DFT results

With GGA-PBEsol, we obtain for PbFe2S4 in I4/m (remark: doubtful: the gap is so narrow that the bands may be inverted) a hole effective mass (harmonic mean over directions) of 0.627 m_0.

Calculations on Li1 Pt1 Ti1 Tl1 in #216 with LMBJ yield a hole effective mass (harmonic mean over directions) of 0.947 m_0.

With OFR2, we obtain for MgZn2Se3 in P31m a hole effective mass (harmonic mean over directions) of 0.391 m_0.

Calculations on S1 Sc2 Se2 in #166 with rVV10 yield a hole effective mass (harmonic mean over directions) of 0.714 m_0, a G_VRH of 22.26 GPa, a modulus of elasticity (Hill average) of 56.21 GPa, a single-crystal elastic constant C11 of 104.6 GPa and a single-crystal elastic constant C12 of 28.38 GPa.

Calculations on Cs1 I6 In1 Tl1 Y1 in #146 with TASK yield a hole effective mass (harmonic mean over directions) of 1.089 m_0.

Calculations on Rb4HClBr2 in P2/m with HSE06 hybrid DFT (remark: doubtful) yield a hole effective mass (harmonic mean over directions) of 4.786 m_0.

Calculations on Cd1 Ge1 O4 Sn1 Zn1 in #6 with SCAN+rVV10 yield a hole effective mass (harmonic mean over directions) of 0.571 m_0.

With r2SCAN meta-GGA, we obtain for potassium metagallate (KGaO2) in #164 (remark: doubtful) a hole effective mass (harmonic mean over directions) of 1.331 m_0.

Calculations on Fr2 H4 Mg1 in #139 with SOGGA yield a hole effective mass (harmonic mean over directions) of 0.768 m_0, a G_VRH of 14.65 GPa, a modulus of elasticity (Hill average) of 34.42 GPa, a single-crystal elastic constant C11 of 39.76 GPa and a single-crystal elastic constant C12 of 11.61 GPa.

Calculations on Mg4 O6 Sn1 Zn1 in #12 with r2SCAN meta-GGA yield a hole effective mass (harmonic mean over directions) of 2.083 m_0.

With DFT-LDA, we obtain for Mg5 O6 V1 in #12 (remark: doubtful) a hole effective mass (harmonic mean over directions) of 4.726 m_0.

Calculations on Hf2 S3 Se1 in #12 with r²SCAN+D3(BJ)-ATM yield a hole effective mass (harmonic mean over directions) of 0.349 m_0.